Simulation summary

Compound, Symmetry, Theory, Interband part of Im ε(ω) at a photon energy of 3 eV, Interband part of Im ε(ω) at a photon energy of 5 eV
SrAu6Ge2, C2/m, r²SCAN, 10, 5.6
Pd3Au12In, #123, r²SCAN, 8.1, 5.3
Mg3Pd5, #55, r²SCAN, 9.1, 4.3
Mg5HfIn6, #71, r²SCAN, 16, 3.1